V_O near the SiO2/Si3N4 interface (4.1 Å into the amorphous SiO2 from interface 2, at a site bonded to 2 Si) was studied in TASK (remark: one site in one model; includes a wider rearrangement of the stack; not converged with the cell's size; the same calculation in HSE06 missed its lab check), where its ε(-1/-2) − E_VBM, a-Si3N4 equals 1.35 eV.